First-principles data

Within r²SCAN+rVV10, YInS3 in P21/m is found to have a net moment of 0.00 μB per atom.